Simulation summary

Crystal, Symmetry, Case, Functional, Remark, Result
ferroelectric orthorhombic HfO2, -, "C on the O site neighboring Y on the Hf site (CO–YHf), charge 0, spin 1/2, on the O site with 4 Hf at a mean 2.18 Å, about C1 symmetry, nucleus: Y with 7 O at 2.16 to 3.00 Å and 1 C at 2.59 Å, part of the defect, 2.59 Å from the atom with the most spin", HSE06, the electron may be partly the host's own; the isotropic part lacks core polarization, isotropic part of the ⁸⁹Y hyperfine tensor -10.6 MHz; anisotropic ⁸⁹Y hyperfine parameter b (A∥ = a + 2b) -2.87 MHz
fluorinated m-HfO2(-111) with 18.3 F/nm², -, "reaction Hf(NMe3)* + 4 F* → Hf vacancy + HfF4(NMe3)(g) at a top Hf atom (originally bonded to 6 F; already out on the surface, 6.3 Å from its lattice site), in a rebuilt form of the surface, 1.31 nm² cell", ωB97M-V//r²SCAN+rVV10, "not checked against measurements; the surface has many rebuilt forms, and lower ones may exist; the surface is metastable, as it has a lower form", etch product desorption energy 3.32 eV
non-crystalline Ga-Zn oxide of metal composition Ga:Zn = 2:1, -, "Ga atom (bonded to 5 O; 3.26 Å from the defect) at interstitial H (charge -1; as H on metal; nearest metals Ga at 1.5 Å, Zn at 2.4 Å, Ga at 2.5 Å, Ga at 2.9 Å and Ga at 3.3 Å)", LAK on r²SCAN geometries, such values missed their lab check; a learned potential made the glass; usually not the lowest form at this charge, ⁷¹Ga QCC (C_Q) 18.9 MHz
glassy InGaZnO4, -, "Ga atom (bonded to 4 O; 3.57 Å from the defect) at an O vacancy holding one H (charge -1; as H on metal; the missing O was bonded to 3 In; nearest metals In at 1.7 Å, In at 1.8 Å, In at 2.2 Å, Zn at 3.1 Å and In at 3.2 Å)", r2SCAN, "such values missed their lab check; a learned potential made the glass; it may ionize in a larger cell; metals trap two of the electrons, and in HSE06 such forms are almost never as stable as charge +1", ⁷¹Ga QCC (C_Q) -16.1 MHz; ηQ 0.35
Ir(111) (clean surface), -, "N atom (in C6H18N3Ti; bonded to 2 C and Ti) of the adsorbed product of the step Ti(NMe2)4 → Ti(NMe2)3* + NMe2*, coverage 0.98 per nm²", RPBE ΔSCF on r²SCAN+rVV10 geometries, "its lab check passed, but had no case like this; the product may have lower forms; the hole is probably overscreened in this small cell", "N 1s BE (vs. EF, one-point calibration to experiment) 397.79 eV"
anatase-type TiO2 with Ti-site co-doping by 2 Mg and 4 Sb per 12 formula units, -, "lowest arrangement found, stress-free, space group P-1, the ideal anatase cell's axes a ≤ b", PBEsol on r²SCAN+rVV10 geometries, not checked against measurements, mean Sb Born charge Z* parallel to a 5.51 e; mean Born charge of antimony in the b direction 4.94 e; mean Born effective charge Z*cc of Sb 4.92 e; mean O Born charge Z* parallel to a -2.40 e; mean Born charge of oxygen in the b direction -2.47 e; mean Born effective charge Z*cc of O -2.29 e
"4H-SiC(0001):OH, one OH group per outermost Si", -, "reaction O-H* + AlMe3 → O-AlMe2* + CH4 (first ligand exchange), 0.98 nm² cell", r²SCAN+rVV10, on the hexagonally stacked one of this polytype's two terraces, "slab HOMO energy vs. vacuum after reaction (any gas-phase product removed) -6.15 eV; lowest unoccupied energy level of the product slab with respect to vacuum, without any gaseous by-product -3.59 eV; μ_after − μ_before for the surface in this step (per cell, outward component, without any gaseous product) -0.31 e Å"
substitutional Ti on the Al sublattice at the L12 Al3Sc Σ11[1-10](113) STGB, -, one solute atom per 1.11 nm², r2SCAN, not checked against measurements, impurity segregation energy at the most favourable site with respect to a substitutional lattice site in bulk Al3Sc (negative = exothermic) -0.29 eV
dissociation of adsorbed CH3C(CH3)NCH into adsorbed CH3C(CH2)NCH and H on Ni/Si-terminated NiSi(010) (b < a < c setting), -, -, rev-vdW-DF2, not checked against measurements, "reaction energy E_rxn, non-interacting separate adsorbates -0.24 eV"
interstitial B at the Al3Sc(111)/N-terminated TiN(111) coincidence interface, -, "one solute atom per 0.87 nm², matched at 1:4 surface cells, rotated by 0°, TiN strained by -3.4% and -3.4%", RPBE, "the same calculation in r2SCAN missed its lab check; an idealized interface, with no sites tried inside the TiN; the conductor would break within itself first", "ΔW_sep per solute atom (Rice-Wang), solute on the Al3Sc fracture surface, negative for embrittlement -0.75 eV"
reaction Si2H6* → 2 SiH3* on Si-terminated IrSi(011) (axes b < a < c) precovered with 5.1 F per nm², -, 1.57 nm² cell, r²SCAN+rVV10//rev-vdW-DF2, "the same calculation in rev-vdW-DF2 missed its lab check on clean surfaces' barriers; only an estimate, as no saddle converged; the clean surface's value is doubtful; further bonds break past the saddle", ΔETS relative to the clean surface (gas-phase reference for both) -0.21 eV
dissociation of SiClN(CH3)2* into SiN(CH3)2* and Cl* on the Si-terminated HfSi(210) surface (lattice parameters b < c < a), -, -, rev-vdW-DF2, this method missed its lab check, reaction barrier measured from the adsorbed reactant 0.07 eV
gaseous Mg(OH)(acac), -, name: (acetylacetonato)(hydroxo)magnesium, binary-encounter-Bethe (BEB) theory on Hartree-Fock orbitals with an ωB97M-V threshold, this method missed its lab check, maximum total ionisation cross section by electron impact 17.2 Å²
O vacancy near the interface of HfO2/SiO2 on Si(110), -, "0.3 Å into the amorphous SiO2 from interface 2, the first interface of SiO2 with HfO2, at a site bonded to 1 Hf + 1 Si", TASK, one site in one model; one charge is only metastable; includes a wider rearrangement of the stack; not converged with the cell's size; the same calculation in HSE06 missed its lab check, +2/+1 trap level above the silicon valence band edge 2.10 eV; +2/0 trap level above the silicon valence band edge 1.08 eV
intact N2 molecule in the interstitial space of amorphous In–Ga–Zn oxide (In/Ga/Zn = 4/2/3), -, mean over sites beside voids, HISS + transition-state theory with r²SCAN prefactors, a learned potential made the glass; not checked against measurements; a lower hop is often missed; one hop doesn't show how mobile it is, "log10 rate of the lowest-barrier N2 diffusion hop, in s⁻¹, charge state 0, T = 100 °C -14.4; log10 rate of the lowest-barrier N2 diffusion hop, in s⁻¹, charge state 0, T = 250 °C -6.7; log10 rate of the lowest-barrier N2 diffusion hop, in s⁻¹, charge state 0, T = 400 °C -2.4"
glassy Ga2O3, -, "O atom (of a hydroxyl; neighbours Ga at 1.83 Å (which has 4 O), Ga at 1.94 Å (4 O); H at 1.006 Å; 1.01 Å from the defect) at interstitial H (charge +1; as a hydroxyl; nearest metals Ga at 2.3 Å, Ga at 2.4 Å, Ga at 2.4 Å, Ga at 2.5 Å and Ga at 2.9 Å)", HSE06 on r²SCAN geometries, such values missed their lab check; a learned potential made the glass, oxygen-17 quadrupolar coupling C_Q 6.60 MHz; ηQ 0.18
interstitial O near the interface of amorphous HfO2 on amorphous In3GaZn2O8, -, "4.3 Å into the amorphous In3GaZn2O8 from interface 2, bonded to 2 In + 2 Zn at charge +2, bonded to 3 In + 1 Zn at charge -2", HISS, one site in one model; a metastable level in HSE06; includes a wider rearrangement of the stack; not converged with the cell's size; the same calculation in HSE06 missed its lab check, defect level (-1/-2) above EV of a-In3GaZn2O8 1.29 eV
an α-In2Se3-type monolayer of AlGaTe3 (Te-Al-Te-Ga-Te from the bottom), -, "the polar form is the one with its fourfold metal below, in a form with the polarity reversed, on its own relaxed lattice", LDA, "not checked against measurements; rough, as the gap is nearly or fully closed; the gap closes away from the polar form, so it's sensitive to the k-mesh; the polar form is unstable", total energy referenced to the polar state -405.24 meV per 5-atom cell
non-crystalline Ga-Zn oxide of metal composition Ga:Zn = 5:1, -, "H atom (neighbours Ga at 1.62 Å (which has 3 O), Ga at 1.69 Å (4 O); nearest O at 2.39 and 2.54 Å) at an O vacancy holding one H (charge +1; as H on metal; the missing O was bonded to 3 Ga; nearest metals Ga at 1.6 Å, Ga at 1.9 Å, Ga at 2.3 Å, Ga at 3.2 Å and Ga at 3.6 Å)", HSE06 on r²SCAN geometries, "such values missed their lab check, which had only other elements; a learned potential made the glass; includes a lasting rearrangement of the glass", nuclear quadrupole coupling constant C_Q of ²H 0.087 MHz; ηQ 0.47
AlN(0001):F (3 F per 4 top Al), -, "ligand transfer F* + BCl3 → Cl* + BFCl2, which hands Cl to a top Al atom (originally bonded to 3 N and 3 F), 1.33 nm² cell", rev-vdW-DF2//r²SCAN+rVV10, not checked against measurements; the polar slab has an unscreened field, E(most strongly bound state found) − E(separated reactants) -2.30 eV; ΔE (most strongly bound state found → separated products) 1.81 eV
the reaction N2H4* → 2 NH2* on Rh(111) precovered with 1.9 (EtCp) per nm², -, 1.57 nm² cell, r²SCAN+rVV10//rev-vdW-DF2, the same calculation in rev-vdW-DF2 missed its lab check on clean surfaces' barriers; the slab's lower magnetic state isn't used; the clean surface's cell may differ in width, ΔETS relative to the clean surface (gas-phase reference for both) 0.51 eV
zinc-blende GaAs, F-43m, "As on Ga's site next to C on As's site, charge 0, C3v symmetry, local vibrational mode: the highest of 2, 2-fold degenerate", RPBE at r²SCAN's lattice, -, "harmonic mode frequency ω (64-site supercell, Brillouin zone sampled at one point) 519 cm-1"
additional phosphorus atom in the amorphous Ru80P20 matrix, -, "relaxed from the largest voids, mean over sites", RPBE on r²SCAN geometries, the same calculation in r2SCAN missed its lab check; a learned potential made the glass; some hops don't start from their lowest state; other atoms move most in some hops; single hops understate the barrier to diffusion, minimum single-hop barrier 0.76 eV
h-BN, P63/mmc, "C on N's site next to O on N's site, at the measured lattice, charge 0", r2SCAN, "such values missed their lab check, which had only other elements", "initial-state B 1s BE shift vs. pristine bulk (one atom, 0.8 Å from defect center) -0.32 eV; initial-state B 1s ΔBE referenced to the defect-free host (1 atom, distance to defect center 1.9 Å, algebraic minimum over 2 nonequivalent sites at that distance) -1.35 eV; initial-state B 1s core-level shift (CLS, binding-energy scale) from pristine bulk for one atom in the shell 1.9 Å from the defect center, higher in value of the shell's 2 site classes 1.43 eV; initial-state B 1s BE shift vs. pristine bulk (one atom, 2.6 Å from defect center) 1.50 eV; initial-state B 1s BE shift vs. pristine bulk (one atom, 2.7 Å from defect center) -1.48 eV; initial-state B 1s BE shift vs. pristine bulk (one atom, 4.0 Å from defect center) 0.45 eV"
aq. reaction producing AsH3 + AlBr(OH)2(H2O) from HBr + Al(OH)2(AsH2)(H2O), -, "undissociated molecules at 1 mol/L in pure water, no explicit solvent", ωB97M-V/SMD//B3LYP-D4, checked against only a few measurements, change in Gibbs energy on reaction at 25 °C -122.7 kJ/mol; electronic energy of reaction -122.7 kJ/mol
fourth transition state in the aqueous cleavage of the Si-O bond of Si(OSiH3)F2-OSiH3 (a cluster model of SiO2) by water, -, "2 further explicit waters, in pure water, associative path; at this point: Si-O breaks", ωB97M-V/SMD//B3LYP-D4, -, WBI(Si–O_leaving) 0.21; IAO net charge q(Si) of the central atom 2.01 e; IAO partial charge of the leaving oxygen atom -0.87 e
wurtzite ZnO, P63mc, "Ag on the Zn site neighboring a Zn vacancy defect (AgZn–VZn), net spin 2 μB at charge +1 and 1 μB at charge 0", HSE06 + one-dimensional multiphonon theory, "the spin is unsure; the carrier changes its orbital on the way; such values missed their lab check badly, and real capture can be far faster", direct MPE hole capture cross section at 300 K (initial charge 0) 1.9e-15 cm²; direct MPE hole capture cross section at 150 K (initial charge 0) 7.8e-16 cm²; direct MPE hole capture cross section at 450 K (initial charge 0) 2.8e-15 cm²; direct multiphonon hole capture coefficient at 300 K for the defect in charge state 0 1.7e-08 cm³/s; activation energy of the hole capture cross section near 300 K for charge state 0 0.03 eV
"OH-terminated amorphous Ta2O5 (restructured, HCl uptake of 6.3 molecules nm⁻²)", -, 1.27 nm² cell, r²SCAN+rVV10, "a rebuilt layer, which a real surface needn't reach; one patch of a glass that a learned potential made; the starting surface has a lower form", "pre-modification mean Bader charge of surface Ta that becomes bonded to 1 added Cl 3.02 e; mean atoms-in-molecules (AIM) Bader charge after the modification for surface Ta having 1 added Cl in its coordination shell 3.00 e; initial mean bond distance to back-bonded O neighbors, intact bonds, for surface Ta that takes up 1 added Cl 1.944 Å; mean Ta–O back-bond length after modification, intact back bonds of surface Ta bonded to 1 added Cl 1.965 Å"
amorphous In-Ga-Zn-O (In:Ga:Zn = 10:1:1), -, "In atom (bonded to 5 O; 2.87 Å from the defect) at an O vacancy (charge 0; the missing O was bonded to 3 In and 1 Zn; nearest metals In at 2.1 Å, In at 2.1 Å, Zn at 2.6 Å, In at 2.9 Å and Zn at 3.7 Å)", r2SCAN, not checked against measurements; a learned potential made the glass; with the core hole its sign may differ, In 1s XPS binding energy shift (initial-state approximation) referenced to the mean of all In sites in the defect-free film 0.05 eV; initial-state In 1s core-level shift (CLS) from the same atom's binding energy in the pristine structure -0.12 eV
"Si(100)-(2×1), with one F on each dimer atom", -, "reacted Ta(NMe2)5 (split into C8H24FN4Ta (with F from the slab, with no bond to the surface) and C2H6N (on Si)), coverage 0.85 per nm²", r²SCAN on r²SCAN+rVV10 geometries, other products may be lower, vacuum-level shift upon adsorption (vs. the adsorbate-free surface) -1.35 eV
Ge-I, -, "N on a lattice site neighboring Sn on a lattice site (NGe–SnGe), at the measured lattice, charge -1, Cs symmetry", r2SCAN, the structure may be metastable in r2SCAN, mean N–Ge distance over 2 neighbors of the defect N atom in a 64-site cell with one k-point 1.915 Å; net μ_spin 0 μB
non-crystalline Ga-Zn oxide of metal composition Ga:Zn = 1:5, -, "Zn atom (bonded to 4 O; 2.62 Å from the defect) at an O vacancy holding one H (charge +1; as H on metal; the missing O was bonded to 1 Ga and 3 Zn; nearest metals Ga at 1.8 Å, Zn at 2.1 Å, Zn at 2.6 Å, Zn at 2.8 Å and Ga at 3.2 Å)", LAK on r²SCAN geometries, such values missed their lab check; a learned potential made the glass, QCC C_Q for Zn-67 34.4 MHz